Simulation summary

formula  symmetry  theory  volume [Å³/atom]
In2Ga3AlP6  C2  DFT-LDA  21.4